Task: estimate the r2SCAN+U shifted to the HSE06 gap result for ZnCoF₄ (P2₁/c).
Answer: threshold energy for direct absorption of 1 per micrometer 6.08 eV, computed optical absorption onset relative to E_g 1.36 eV, threshold energy for direct absorption of 10 per micrometer 7.02 eV, coefficient of direct absorption for 589 nm light 0.00 per μm and limiting efficiency of a 0.5-micrometre-thick solar cell based on the direct absorption spectrum 0.0 %